Calculated properties

Sn2Se3S in Cm by SevenNet-l3i5+D3(BJ) (machine-learned potential) → formation enthalpy -0.41 eV/atom
Sr2ZrNbO6 in P4/mmm by PBE (remark: doubtful: it includes the strain energy of another functional's geometry) → formation enthalpy -3.01 eV/atom
AgAlCl4 in P-42c by PBE → formation enthalpy -1.27 eV/atom
Sr2GaPN4 in P4mm by PBE (remark: doubtful: it includes the strain energy of another functional's geometry) → formation enthalpy -0.67 eV/atom
TiTaAlC in P-3m1 by PBEsol → formation enthalpy -0.68 eV/atom
YInAlN3 in Imm2 by RPBE (remark: doubtful: it includes the strain energy of another functional's geometry) → formation enthalpy -0.51 eV/atom
SnSiO4 in I-4 by revPBE → formation enthalpy -1.81 eV/atom
PdPtNi6 in Pmm2 by PBEsol → formation enthalpy 0.01 eV/atom